Task: estimate the PBEsol result for Ba3FeN3 (space group #176) (biaxial ε_∥ = -4.5%, (0001) plane).
Answer: total magnetic moment per atom 0.00 μB per atom

Q: What does PBE give for BiMn2PO6 (space group #160)?
A: The total magnetic moment per atom is 0.80 μB per atom.